DFT results

In3SbSe2 in I4/mmm, neutral Sb vacancy, 30-atom cell
functional: MS-PBEl
DOS within ~0.4 eV of EF: 0.286 states/eV per atom

Rh8Pt3 in C2/m, neutral Rh vacancy (site 1 of 4), 33-atom cell
functional: r2SCAN
avg. 1NN radial relaxation around the defect (+ outward, − inward): -0.042 Å
largest displacement magnitude among host-lattice atoms: 0.083 Å

CaLaAsSe in R3m, (11-20)-oriented surface, 10.7 Å film
functional: HSE06
calculated lowest direct band-gap energy E_dir: 1.174 eV

BaCuCrTe3 in P21/m
functional: HISS
total magnetic moment per atom: 0.50 μB per atom

Ag2AuGaF6 in C2/m, neutral oxygen interstitial defect, 30-atom cell
functional: r2SCAN
largest displacement magnitude among host-lattice atoms: 0.395 Å

Na2AgAsS4 in I-4, (100) surface, 7.0 Å film
functional: HSE06
conduction band minimum below the vacuum level: 3.52 eV

Sc4Ir2Si in R-3m, (10-11)-oriented surface, 15.4 Å film
functional: r2SCAN
DOS within ~0.2 eV of EF: 0.616 states/eV per atom

NpCl4 in I41/amd, (110)-oriented surface, 8.7 Å film
functional: PBEsol
remark: doubtful
DOS within ~0.2 eV of EF: 1.415 states/eV per atom
spin polarization ratio near the Fermi energy: 100 %